{"compound": "amorphous phase of InGaZnO₄ (3 K/ps quench)", "system": "In atom (bonded to 6 O; 3.66 Å from the defect) at interstitial H (charge +1; as a hydroxyl; nearest metals Zn at 2.3 Å, Zn at 2.4 Å, Zn at 2.5 Å, Ga at 2.6 Å and In at 2.9 Å)", "method": "LAK on r²SCAN geometries", "remark": "such values missed their lab check, which had only other elements; a learned potential made the glass; includes a lasting rearrangement of the glass", "quadrupole coupling C_Q of ¹¹⁵In [MHz]": 115}
{"compound": "amorphous In-Ga oxide (In:Ga = 1:1)", "system": "In atom (bonded to 6 O; to 5 O without the defect; 3.46 Å from the defect) at an O vacancy (charge 0; the missing O was bonded to 1 In and 2 Ga; nearest metals In at 1.3 Å, Ga at 1.6 Å, In at 3.5 Å, Ga at 3.5 Å and Ga at 3.5 Å)", "method": "HSE06 on r²SCAN geometries", "remark": "such values missed their lab check, which had only other elements; a learned potential made the glass; includes a lasting rearrangement of the glass", "quadrupole coupling C_Q of ¹¹⁵In [MHz]": 268}
{"compound": "amorphous In-Zn mixed oxide with a molar In-to-Zn ratio of 2:1", "system": "In atom (bonded to 6 O; 2.95 Å from the defect) at interstitial H (charge -1; as a hydroxyl; nearest metals In at 2.2 Å, In at 2.5 Å, Zn at 2.5 Å, In at 2.9 Å and Zn at 3.2 Å)", "method": "DFT (r2SCAN)", "remark": "such values missed their lab check, which had only other elements; a learned potential made the glass; it may ionize in a larger cell; metals trap two of the electrons, and in HSE06 such forms are almost never as stable as charge +1", "quadrupole coupling C_Q of ¹¹⁵In [MHz]": -220, "field-gradient asymmetry η": 0.15}
{"compound": "amorphous In-Zn mixed oxide with a molar In-to-Zn ratio of 5:1", "system": "In atom (bonded to 5 O at 2.07 to 2.20 Å), pristine, quenched model 3", "method": "r²SCAN with semicore states", "remark": "such values missed their lab check, which had only other elements; a learned potential made the glass; the sign means little, as η is near 1", "quadrupole coupling C_Q of ¹¹⁵In [MHz]": 143}
{"compound": "amorphous In-Zn mixed oxide with a molar In-to-Zn ratio of 1:5", "system": "In atom (bonded to 5 O at 2.06 to 2.43 Å), pristine, quenched model 4", "method": "r²SCAN with semicore states", "remark": "such values missed their lab check, which had only other elements; a learned potential made the glass; the sign means little, as η is near 1", "quadrupole coupling C_Q of ¹¹⁵In [MHz]": -255}
{"compound": "a-InGaZnO (In:Ga:Zn = 3:2:1)", "system": "In atom (bonded to 6 O; 3.89 Å from the defect) at interstitial H (charge +1; as a hydroxyl; nearest metals Ga at 2.4 Å, In at 2.5 Å, In at 2.8 Å, In at 2.9 Å and In at 3.0 Å)", "method": "HSE06 on r²SCAN geometries", "remark": "such values missed their lab check, which had only other elements; a learned potential made the glass", "quadrupole coupling C_Q of ¹¹⁵In [MHz]": -174}
{"compound": "a-InGaZnO (In:Ga:Zn = 3:1:1)", "system": "In atom (bonded to 6 O; 2.57 Å from the defect) at interstitial H (charge -1; as a hydroxyl; nearest metals Zn at 2.5 Å, In at 2.6 Å, In at 2.6 Å, Ga at 2.6 Å and In at 2.9 Å)", "method": "LAK on r²SCAN geometries", "remark": "such values missed their lab check, which had only other elements; a learned potential made the glass; metals trap two of the electrons, and in HSE06 such forms are almost never as stable as charge +1; includes a lasting rearrangement of the glass", "quadrupole coupling C_Q of ¹¹⁵In [MHz]": 140}
{"compound": "amorphous In₂O₃ (a-In₂O₃)", "system": "In atom (bonded to 4 O at 2.00 to 2.12 Å), pristine, quenched model 7", "method": "r²SCAN with semicore states", "remark": "such values missed their lab check, which had only other elements; a learned potential made the glass", "quadrupole coupling C_Q of ¹¹⁵In [MHz]": -220}